DFT results

We ran r²SCAN on a Zn dopant on an Al site in AlSnO$_{3}$ (aluminum tin oxide) (P$\bar{3}$1m) (1 out of 6) and found that its lattice constant a is 5.001 Å, its lattice constant c is 6.468 Å, its mean distance from the doped site to its 6 nearest neighbours is 2.009 Å and its change in volume per atom is 1.463 %. When ordered Hg$_{0.2}$Zn$_{0.8}$Te (Imm2) is calculated with HSE, the lattice constant a is 4.400 Å, the lattice constant b is 22.02 Å, the lattice constant c is 6.229 Å, the density is 6.055 g/cm³, the mean distance to the nearest neighbour is 2.676 Å and the shortest distance between two atoms is 2.656 Å. When ScSe (Cmcm) is calculated with r²SCAN, the lattice constant a is 3.828 Å, the lattice constant b is 6.624 Å, the lattice constant c is 12.92 Å, the density is 5.026 g/cm³, the mean distance to the nearest neighbour is 2.707 Å and the mean distance from Se to its 6 nearest neighbours is 2.738 Å. We ran r²SCAN on InMnVF$_{6}$ (indium manganese vanadium fluoride) (P312) and found that its lattice constant a is 5.489 Å and its lattice constant c is 5.723 Å. We ran r²SCAN on a Co dopant on a Fe site in NaLa$_{2}$FeO$_{6}$ (sodium lanthanum iron oxide) (R$\bar{3}$) (1 out of 4) and found that its lattice constant a is 5.669 Å, its lattice constant c is 13.18 Å, its mean distance from the doped site to its 6 nearest neighbours is 1.842 Å and its change in volume per atom is -0.208 %. We ran r²SCAN on a S dopant on a Te site in Pd$_{3}$Te$_{4}$ (palladium telluride) (Fd$\bar{3}$m) (3.12% S doping) and found that its lattice constant a is 11.21 Å, its mean distance from the doped site to its 4 nearest neighbours is 2.495 Å and its change in volume per atom is -0.972 %. When ordered AlAs$_{0.875}$Sb$_{0.125}$ (Pmm2) is calculated with r²SCAN, the lattice constant a is 4.060 Å, the lattice constant b is 8.126 Å and the lattice constant c is 11.46 Å. We ran r²SCAN on Mn$_{3}$SnGe$_{2}$ (manganese tin germanide) (P6/mmm) and found that its lattice constant a is 5.278 Å and its lattice constant c is 4.018 Å. We ran r²SCAN on a Rb dopant on a Ba site (4-fold site) in Ba$_{3}$YSb$_{3}$ (barium yttrium antimonide) (C2/c) (1 out of 12) and found that its lattice constant a is 10.69 Å, its lattice constant b is 13.71 Å, its lattice constant c is 8.637 Å, its mean distance from the doped site to its 4 nearest neighbours is 3.636 Å and its change in volume per atom is 0.180 %. We ran r²SCAN on TaZn2Ga4 (I4/mmm) and found that its lattice constant a is 5.536 Å and its lattice constant c is 7.634 Å. When a Ga dopant on an In site in BaInSnH (barium indium tin hydride) (P3m1) (25% Ga doping) is calculated with HSE, the lattice constant a is 4.717 Å, the lattice constant c is 5.423 Å, the mean distance from the doped site to its nearest neighbour is 1.726 Å and the change in volume per atom is -2.344 %. We ran r²SCAN on Cl6 Ge1 K1 V1 (P312) and found that its lattice constant a is 6.521 Å and its lattice constant c is 6.827 Å.